Calculations on M′-NdTaO<sub>4</sub> with DFT (r2SCAN) yield an energy separation between the two highest valence bands of 0.15 eV. With DFT (r2SCAN), we obtain for Ca<sub>2</sub>YPaN<sub>4</sub> (P2/m, #10) an energy separation between the two highest valence bands of 0.17 eV. Calculations on CoHf<sub>6</sub>Cl<sub>15</sub> (Im-3m, #229) with DFT (r2SCAN) yield an energy separation between the two highest valence bands of 0.00 eV. Calculations on Ti<sub>2</sub>Pd<sub>2</sub>GaBi (I-42d, #122) with DFT (r2SCAN) yield an energy separation between the two highest valence bands of 0.00 eV. With DFT (r2SCAN), we obtain for YTa<sub>3</sub>N<sub>6</sub> (P2<sub>1</sub>/m, #11) an energy separation between the two highest valence bands of 0.01 eV. With r2SCAN+rVV10, we obtain for Zn(BF4)2 (C2/m) an energy separation between the two highest valence bands of 0.00 eV. Calculations on KBaSbO<sub>4</sub> (I4mm, #107) with DFT (r2SCAN) yield an energy separation between the two highest valence bands of 0.00 eV. With r2SCAN+rVV10, we obtain for PrBr<sub>3</sub> (P6<sub>3</sub>/m, #176) an energy separation between the two highest valence bands of 0.00 eV. Calculations on C<sub>11</sub>H<sub>10</sub>CdN<sub>2</sub>O<sub>5</sub> (P-1, #2) with r2SCAN+rVV10 yield an energy separation between the two highest valence bands of 0.16 eV. With r2SCAN+rVV10, we obtain for Na<sub>2</sub>CdSnCl<sub>6</sub> (R3, #146) an energy separation between the two highest valence bands of 1.50 eV. With DFT (r2SCAN), we obtain for RbHg<sub>2</sub>F<sub>5</sub> (Cmcm, #63) an energy separation between the two highest valence bands of 0.31 eV. With DFT (r2SCAN), we obtain for LaAgZnF<sub>6</sub> (P4<sub>2</sub>nm, #102) an energy separation between the two highest valence bands of 0.00 eV. With r2SCAN+rVV10, we obtain for MgCd<sub>3</sub>Se<sub>4</sub> (P-43m, #215) an energy separation between the two highest valence bands of 0.00 eV. With r2SCAN+rVV10, we obtain for C<sub>10</sub>H<sub>16</sub>MoN<sub>6</sub> (P-1, #2) an energy separation between the two highest valence bands of 1.62 eV. Calculations on LiGa(SeO<sub>4</sub>)<sub>2</sub> (C2/m, #12) with DFT (r2SCAN) yield an energy separation between the two highest valence bands of 0.29 eV. Calculations on Ba3Ac2UAs6 (C2/m) with r2SCAN+rVV10 yield an energy separation between the two highest valence bands of 0.07 eV. Calculations on RbLi3Cd4F12 (#204) with DFT (r2SCAN) yield an energy separation between the two highest valence bands of 0.00 eV. Calculations on Li<sub>2</sub>AgCl<sub>3</sub> (Fdd2, #43) with DFT (r2SCAN) yield an energy separation between the two highest valence bands of 0.00 eV. Calculations on Sn<sub>4</sub>Se<sub>3</sub>S (Pmn2<sub>1</sub>, #31) with r2SCAN+rVV10 yield an energy separation between the two highest valence bands of 0.00 eV. Calculations on C<sub>15</sub>H<sub>18</sub>N<sub>2</sub>O (P1, #1) with r2SCAN+rVV10 yield an energy separation between the two highest valence bands of 0.11 eV. With r2SCAN+rVV10, we obtain for C<sub>10</sub>H<sub>10</sub>Cl<sub>4</sub>N<sub>4</sub>Zn (C2/c, #15) an energy separation between the two highest valence bands of 0.00 eV. With r2SCAN+rVV10, we obtain for CdIBr (P3m1, #156) an energy separation between the two highest valence bands of 0.00 eV. With r2SCAN+rVV10, we obtain for GaK2RbI4 (P2/m) an energy separation between the two highest valence bands of 0.63 eV. With DFT (r2SCAN), we obtain for Ca<sub>3</sub>ZnAl<sub>4</sub>O<sub>10</sub> (Pca2<sub>1</sub>, #29) an energy separation between the two highest valence bands of 0.00 eV. With r2SCAN+rVV10, we obtain for Rb<sub>2</sub>Ag<sub>2</sub>TiSe<sub>4</sub> (C222, #21) an energy separation between the two highest valence bands of 0.30 eV. With DFT (r2SCAN), we obtain for LiErO2 (I41/amd) an energy separation between the two highest valence bands of 0.00 eV. Calculations on Cs3As2Br9 (P-3m1) with r2SCAN+rVV10 yield an energy separation between the two highest valence bands of 0.53 eV. Calculations on NaHgPO<sub>4</sub> (Cmcm, #63) with DFT (r2SCAN) yield an energy separation between the two highest valence bands of 0.00 eV. With r2SCAN+rVV10, we obtain for BaLaAlS<sub>4</sub> (P2<sub>1</sub>/m, #11) an energy separation between the two highest valence bands of 0.29 eV. With r2SCAN+rVV10, we obtain for Cu<sub>2</sub>GaAlTe<sub>4</sub> (I-4, #82) an energy separation between the two highest valence bands of 0.00 eV. With DFT (r2SCAN), we obtain for Y<sub>2</sub>MgPtO<sub>6</sub> (R3, #146) an energy separation between the two highest valence bands of 0.29 eV. Calculations on KGaSi<sub>3</sub>O<sub>8</sub> feldspar (P-1, #2) with DFT (r2SCAN) yield an energy separation between the two highest valence bands of 0.00 eV.